First-principles data

## hexagonal NbB2
DFT-r2SCAN results
mean atomic volume: 9.2 A^3/atom